First-principles data

Compound	Case	Theory	Remark	Bulk-to-surface segregation energy (substitutional in Al₃Sc to the SiC fracture face, negative when the surface is preferred) [eV]
Si substituting for Sc at the coincidence interface of Al3Sc(111) with Si-terminated 3C-SiC(111)	one solute atom per 1.16 nm², matched at 4:13 surface cells, rotated by 13.9°, SiC strained by 4.1% and 4.1%	r2SCAN meta-GGA	not checked against measurements; an idealized interface, with no sites tried inside the SiC; the conductor would break within itself first; includes a transfer of charge that parted faces wouldn't have	-1.59